Relaxed structures from a DFT study of the reaction SiH3* → SiH2* + H* (decomposition of an adsorbed fragment; the group's H moves to a surface Ga atom that is three or more bonds from its site, and its Si atom bonds to a surface N atom that is two bonds from its site) at two bonded surface atoms (Ga-H and N-SiH3) on otherwise clean GaN(10-10)

They can include metastable forms and reference structures, such as a clean host or a free molecule. Learned potentials proposed many of the starting structures, and made any amorphous part.

A slab (Ga48H20N48Si), relaxed in r2SCAN+rVV10 with the first 48 atoms held:
117
Lattice="12.7076 0 0 0 10.3482 0 0 0 22.5" pbc="T T F"
H 0 4.658 6
H 3.177 4.658 6
H 6.354 4.658 6
H 9.531 4.658 6
H 0 9.832 6
H 3.177 9.832 6
H 6.354 9.832 6
H 9.531 9.832 6
H 0 2.281 6.529
H 3.177 2.281 6.529
H 6.354 2.281 6.529
H 9.531 2.281 6.529
H 0 7.455 6.529
H 3.177 7.455 6.529
H 6.354 7.455 6.529
H 9.531 7.455 6.529
Ga 0 0 7.483
Ga 3.177 0 7.483
Ga 6.354 0 7.483
Ga 9.531 0 7.483
N 0 1.949 7.483
N 3.177 1.949 7.483
N 6.354 1.949 7.483
N 9.531 1.949 7.483
Ga 0 5.174 7.483
Ga 3.177 5.174 7.483
Ga 6.354 5.174 7.483
Ga 9.531 5.174 7.483
N 0 7.123 7.483
N 3.177 7.123 7.483
N 6.354 7.123 7.483
N 9.531 7.123 7.483
Ga 1.589 2.587 8.4
Ga 4.765 2.587 8.4
Ga 7.942 2.587 8.4
Ga 11.119 2.587 8.4
N 1.589 4.536 8.4
N 4.765 4.536 8.4
N 7.942 4.536 8.4
N 11.119 4.536 8.4
Ga 1.589 7.761 8.4
Ga 4.765 7.761 8.4
Ga 7.942 7.761 8.4
Ga 11.119 7.761 8.4
N 1.589 9.71 8.4
N 4.765 9.71 8.4
N 7.942 9.71 8.4
N 11.119 9.71 8.4
N 1.602 1.93 10.228
N 4.761 1.919 10.21
N 7.931 1.93 10.227
N 11.123 1.927 10.222
Ga 1.593 5.138 10.244
Ga 4.757 5.145 10.227
Ga 11.128 5.137 10.243
Ga 7.936 5.15 10.227
N 1.598 7.099 10.217
N 4.768 7.098 10.215
N 7.933 7.104 10.219
N 11.117 7.096 10.223
Ga 1.598 10.31 10.249
Ga 4.758 10.304 10.245
Ga 7.932 10.308 10.244
Ga 11.127 10.304 10.243
Ga 6.316 2.549 11.136
Ga 0.016 2.587 11.106
Ga 9.529 2.578 11.085
Ga 0.012 7.757 11.106
Ga 3.198 7.776 11.144
Ga 6.328 7.782 11.136
Ga 9.524 7.765 11.097
Ga 3.205 2.557 11.161
N -0.001 4.524 11.172
N 3.194 4.503 11.156
N 6.354 4.497 11.154
N 9.513 4.52 11.171
N 0.001 9.694 11.159
N 3.178 9.711 11.166
N 6.351 9.713 11.161
N 9.532 9.699 11.153
Ga 6.324 5.174 12.947
N 0.007 1.905 12.996
N 3.23 1.925 13.028
N 6.288 1.93 13.014
N 9.543 1.912 12.988
Ga 3.129 5.155 13.001
Ga 9.592 5.157 13.027
N 3.164 7.079 12.96
N 6.376 7.082 12.962
N 9.53 7.085 13.006
N 12.702 7.078 13.001
Ga 0.014 5.135 13.103
Ga 0.014 10.303 13.083
Ga 3.221 10.288 13.12
Ga 6.288 10.279 13.104
Ga 9.536 10.297 13.066
Ga 7.913 2.584 13.593
Ga 1.621 2.696 13.634
Ga 11.14 2.723 13.63
Ga 1.608 7.9 13.619
Ga 7.922 7.931 13.604
Ga 11.129 7.911 13.635
N 1.601 4.494 13.887
N 7.936 4.467 13.862
N 11.113 4.515 13.911
N 4.762 9.589 13.898
N 1.593 9.69 13.885
N 7.937 9.721 13.869
N 11.12 9.701 13.884
N 4.772 4.601 13.95
Ga 4.747 2.603 14.088
Ga 4.749 7.733 14.059
H 7.898 4.733 14.846
Si 4.807 5.687 15.388
H 4.803 2.183 15.576
H 6.1 5.427 16.107
H 3.717 5.315 16.328

A slab (Ga48H20N48Si), relaxed in r2SCAN+rVV10 with the first 48 atoms held:
117
Lattice="12.7076 0 0 0 10.3482 0 0 0 22.5" pbc="T T F"
H 0 4.658 6
H 3.177 4.658 6
H 6.354 4.658 6
H 9.531 4.658 6
H 0 9.832 6
H 3.177 9.832 6
H 6.354 9.832 6
H 9.531 9.832 6
H 0 2.281 6.529
H 3.177 2.281 6.529
H 6.354 2.281 6.529
H 9.531 2.281 6.529
H 0 7.455 6.529
H 3.177 7.455 6.529
H 6.354 7.455 6.529
H 9.531 7.455 6.529
Ga 0 0 7.483
Ga 3.177 0 7.483
Ga 6.354 0 7.483
Ga 9.531 0 7.483
N 0 1.949 7.483
N 3.177 1.949 7.483
N 6.354 1.949 7.483
N 9.531 1.949 7.483
Ga 0 5.174 7.483
Ga 3.177 5.174 7.483
Ga 6.354 5.174 7.483
Ga 9.531 5.174 7.483
N 0 7.123 7.483
N 3.177 7.123 7.483
N 6.354 7.123 7.483
N 9.531 7.123 7.483
Ga 1.589 2.587 8.4
Ga 4.765 2.587 8.4
Ga 7.942 2.587 8.4
Ga 11.119 2.587 8.4
N 1.589 4.536 8.4
N 4.765 4.536 8.4
N 7.942 4.536 8.4
N 11.119 4.536 8.4
Ga 1.589 7.761 8.4
Ga 4.765 7.761 8.4
Ga 7.942 7.761 8.4
Ga 11.119 7.761 8.4
N 1.589 9.71 8.4
N 4.765 9.71 8.4
N 7.942 9.71 8.4
N 11.119 9.71 8.4
N 1.604 1.936 10.22
N 4.736 1.93 10.205
N 7.947 1.934 10.221
N 11.122 1.941 10.22
Ga 4.718 5.137 10.208
Ga 7.974 5.145 10.206
N 1.594 7.086 10.225
N 4.763 7.094 10.215
N 7.949 7.101 10.218
N 11.114 7.086 10.226
Ga 4.741 10.326 10.238
Ga 7.953 10.322 10.235
Ga 11.13 10.322 10.247
Ga 1.6 5.12 10.269
Ga 11.127 5.12 10.27
Ga 1.589 10.321 10.251
N 6.352 4.48 11.03
Ga 6.313 2.526 11.096
Ga 9.542 2.577 11.115
Ga 0.001 7.767 11.108
Ga 3.176 7.772 11.111
Ga 6.352 7.812 11.052
Ga 9.537 7.77 11.11
N 6.354 9.724 11.133
Ga 0.039 2.551 11.177
Ga 3.164 2.551 11.233
N 0.013 4.51 11.192
N 3.206 4.518 11.242
N 9.494 4.526 11.235
N 3.176 9.698 11.166
N 9.532 9.704 11.167
N 12.706 9.694 11.157
Ga 6.322 5.194 12.73
N 6.363 7.099 12.918
N 0.006 1.915 12.993
N 6.323 1.928 12.953
N 9.523 1.945 13.03
N 3.186 1.965 13.042
N 3.218 7.035 13.006
N 9.509 7.073 13.025
N 12.692 7.054 12.992
Ga 3.164 0.033 13.106
Ga 3.244 5.087 13.123
Ga 9.532 5.148 13.143
Ga 12.698 5.101 13.074
Ga 0.006 10.345 13.098
Ga 6.344 10.333 13.054
Ga 9.538 10.323 13.091
Ga 7.897 2.654 13.596
Ga 1.6 7.866 13.597
Ga 4.768 7.926 13.601
Ga 7.93 7.936 13.613
Ga 11.128 7.904 13.641
Ga 11.177 2.699 13.677
N 1.592 9.642 13.834
N 11.099 4.508 13.94
N 1.62 4.554 13.944
N 4.772 9.698 13.856
N 7.93 9.718 13.874
N 11.115 9.69 13.886
Ga 4.733 2.467 14.032
N 4.992 4.526 14.013
N 7.74 4.513 14.004
Ga 1.57 2.416 14.446
H 1.584 4.882 14.908
Si 6.341 4.755 15.146
H 4.917 2.047 15.505
H 6.414 6.143 15.686
H 6.386 3.79 16.261
